Simulation summary

GaZn2Sc3 [P-3m1] (-0.8% biaxial strain in the (0001) plane) was studied in PET-OMat-S (machine-learned potential), where its lowest optical phonon frequency at Γ (imaginary shown as negative) equals 100.7 cm⁻¹.
SnY2N2 [I4/mmm] was studied in GGA-PBEsol, where its lowest optical phonon frequency at Γ (imaginary shown as negative) equals 71.80 cm⁻¹, its e-ph resistivity at 300 K (I ∥ ab) equals 11.87 μΩ·cm, its ρ_c (phonon-limited, 300 K) equals 125.3 μΩ·cm, its dimensionless electron–phonon coupling λ_el-ph equals 0.275 and its electron mean free path at 300 K equals 14.10 nm.
Rb3AuI2 [I4/mmm] was studied in LDA, where its lowest optical phonon frequency at Γ (imaginary shown as negative) equals 15.97 cm⁻¹, its average high-frequency dielectric constant equals 3.349, its static refractive index n(0) averaged over directions equals 1.830 and its optical birefringence (extraordinary minus ordinary) equals -0.005.
InAsSSe3 [P1] was studied in PET-MAD-S 1.6 (machine-learned potential), where its lowest optical phonon frequency at Γ (imaginary shown as negative) equals 46.57 cm⁻¹.
BaMgAlSn2 [I-4m2] was studied in PET-MAD-S 1.6 (machine-learned potential), where its lowest optical phonon frequency at Γ (imaginary shown as negative) equals 48.23 cm⁻¹.
Within PET-MAD-S 1.6 (machine-learned potential), Bi2AlIn [I-42d] is found to have a lowest optical phonon frequency at Γ (imaginary shown as negative) of 38.25 cm⁻¹.
AlNbTi [P6_3/mmc] was studied in GGA-PBEsol, where its lowest optical phonon frequency at Γ (imaginary shown as negative) equals 116.6 cm⁻¹.
Within Tersoff (force field), 4H-Ge [P63/mmc] is found to have a lowest optical phonon frequency at Γ (imaginary shown as negative) of 75.35 cm⁻¹.
Within MACE-MPA-0 (machine-learned potential), Zn2SSe [P-4m2] (at 4.5 GPa) is found to have a lowest optical phonon frequency at Γ (imaginary shown as negative) of 55.97 cm⁻¹.
RbH2I [Pmmn] was studied in r2SCAN+D3(BJ) (remark: doubtful), where its lowest optical phonon frequency at Γ (imaginary shown as negative) equals -200.9 cm⁻¹.
IrAgS2 [P-3m1] was studied in r2SCAN+D3(BJ)-ATM, where its lowest optical phonon frequency at Γ (imaginary shown as negative) equals 12.94 cm⁻¹.
Ta6O [C2/m] (+2.4% biaxial strain in the (001) plane, other dimensions held) was studied in r²SCAN, where its lowest optical phonon frequency at Γ (imaginary shown as negative) equals 97.11 cm⁻¹.